[rev-vdW-DF2] H:Si(001)-2×1, band of the bend of H bonded to two Si (the lower in wavenumber of 2 such; one mode per cell) at the reacting site after the step H* + H* → H2(g) (with both atoms from the first of two neighbouring top atoms that aren't dimerised (SiH-H and SiH-H); each site atom also has an outer H), 2.4 nm² cell (remark: the product may have lower forms): wave number (harmonic) = 558 cm⁻¹
[rev-vdW-DF2] α-cristobalite SiO₂(101) with a single-silanol density of 4.9 nm⁻², band of the antisymmetric deformation of SiH3 bonded to O (2 modes per cell) at the reacting site before the step O-SiH3* + H2O → O-SiH2(OH)* + H2 (earlier: SiH3(NiPr2) binds at O-H and loses NiPr2 as HNiPr2), 1.6 nm² cell (remark: such values missed their lab check in r2SCAN+rVV10): intensity-weighted mean harmonic frequency = 929 cm⁻¹
[rev-vdW-DF2] H-terminated 4H-SiC(0001) (one H per surface Si atom), band of the rock of CH3 bonded to Si (the 2nd highest in wavenumber of 3 such; 2 modes per cell) at the reacting site after the step Si-H* + SiMe3(NMe2) → Si-SiMe3* + HNMe2, 1.0 nm² cell (remark: the product may have lower forms): intensity-weighted mean harmonic frequency = 746 cm⁻¹
[r2SCAN+rVV10] (0001)-oriented β-Si₃N₄ with 6.0 NH₂ and 6.0 NH surface species per nm², gain peak (mostly the C-H stretch of CH3 bonded to N; the higher in wavenumber of 2 such) in the infrared difference spectrum (after less before, reacting groups only, field normal to the surface, 20 cm-1 line width) of the step N-H* + Hf(NMe2)4 → N-Hf(NMe2)3* + HNMe2, 1.5 nm² cell (remark: such values missed their lab check in r2SCAN+rVV10; the product may have lower forms): wave number (harmonic) = 3084 cm⁻¹
[r2SCAN+rVV10] otherwise H-covered Ge(110), gain peak (mostly the Si-H stretch of SiH3 bonded to Si) in the infrared difference spectrum (after less before, reacting groups only, field normal to the surface, 20 cm-1 line width) of the step Si2H6(g) → Si2H5* + H* (at two bonded surface atoms (bare Ge and bare Ge)), 1.4 nm² cell (remark: the product may have lower forms): wave number (harmonic) = 2196 cm⁻¹
[r2SCAN+rVV10] hydroxylated monoclinic HfO₂(1̄11) with terminal and bridging OH densities of 2.3 and 2.3 nm⁻² respectively, band of the antisymmetric deformation of CH3 bonded to C (2 modes per cell) at the reacting site after the step OH* + EtSH → SEt* + H2O, 1.3 nm² cell (remark: such values missed their lab check in r2SCAN+rVV10; the product may have lower forms): intensity-weighted mean harmonic frequency = 1473 cm⁻¹, vibrational wavenumber in the harmonic approximation with hydrogen exchanged for deuterium = 1065 cm⁻¹